First-principles data

At the HSE06@PBE level, the (11-20) surface of LaBiS3 [P3m1] (4.6 Å film) shows an ionization energy of 6.00 eV.
According to PBE0@PBE, a two-dimensional (2D) nanosheet of ordered InSe0.5S0.5 [R3m, #160] (2L) (remark: doubtful) has an ionization energy of 6.41 eV.
According to PBEsol+D3(BJ), a thin film exposing the (110) face of barium chloride (BaCl2) (~10 Å thick, outermost Ba replaced by Sr) has an ionization energy of 6.40 eV.
At the DFT-r2SCAN level, double perovskite Ba2CaMoO6(110) surface (9.0 Å thin film) shows an ionization energy of 5.38 eV.
At the rVV10 level, a two-dimensional (2D) nanosheet of r-boron nitride [R3m, #160] (2L) (remark: doubtful) shows an ionization energy of 5.90 eV.
At the DFT-PBEsol level, Sc2TaNbO8(001) surface [Immm, #71] (10.3 Å thin film) shows an ionization energy of 7.07 eV.
According to DFT-PBEsol, InGaNAs(11-20) surface [P3m1, #156] (7.5 Å thin film) has an ionization energy of 5.09 eV.
At the HSE06@PBE level, LiAgCl2(110) surface [P4/mmm, #123] (8.0 Å thin film) shows an ionization energy of 5.99 eV.
At the DFT (LDA) level, a two-dimensional (2D) nanosheet of InSbSe2Te (remark: doubtful) shows an ionization energy of 5.83 eV.
At the PBEsol+D3(BJ) level, the (11-20) surface of PbSb2O6-type CaSb2O6 [P-31m] (10.6 Å film) shows an ionization energy of 7.17 eV.
At the DFT (LDA) level, 2H-copper aluminum oxide(11-20) surface (7.1 Å thin film) shows an ionization energy of 5.06 eV.
According to DFT (LDA), In2AlAsSb2(010) surface [Imm2, #44] (13.2 Å thin film) has an ionization energy of 4.77 eV.
At the DFT-PBE level, the (001) surface plane of scandium tantalate (ScTaO4) [C2/m, #12] (19.5 Å thin film) shows an ionization energy of 6.67 eV.
According to DFT-PBEsol, a two-dimensional (2D) nanosheet of YBi3O4Cl4 (remark: doubtful) has an ionization energy of 6.97 eV.
At the DFT-HSE06 level, a two-dimensional (2D) nanosheet of MgFeClBr3 shows an ionization energy of 7.29 eV.
When Bi2O2Se (I4/mmm) is measured, the ionisation energy is 5.1 eV (n-type, valence band level). According to DFT-PBEsol, the (101) surface of Bi2O2Se [I4/mmm] (3.7 Å film) has an ionization energy of 5.13 eV.
At the DFT-PBEsol level, the (100) surface plane of bismuth selenide (Bi2Se3) [Pnma, #62] (11.7 Å thin film) shows an ionization energy of 5.30 eV.
At the rev-vdW-DF2 level, a sheet of HfZr3Se8 [P-3m1] (1 layer) shows an ionization energy of 5.74 eV.
At the revPBE+D3(BJ) level, a two-dimensional (2D) nanosheet of ordered AlSe0.5S0.5 (remark: doubtful) shows an ionization energy of 6.04 eV.
According to rev-vdW-DF2, a sheet of PbO [Pmn21] (2 layers) has an ionization energy of 4.83 eV.
At the DFT-PBEsol level, Ga2Al3P4As(11-20) surface [R3m, #160] (7.8 Å thin film) shows an ionization energy of 5.51 eV.
According to r²SCAN+D3(BJ)-ATM, the (001) surface of GeSnO4 [P21/c] (10.3 Å film) has an ionization energy of 7.60 eV.
According to PBE0@PBE, the (0001) surface of beta-Si3N4 [P63/m] (7.3 Å film) has an ionization energy of 7.07 eV.
At the revPBE level, the (100) surface of monoclinic ZrO2 [P21/c] (5.1 Å film) shows an ionization energy of 7.00 eV.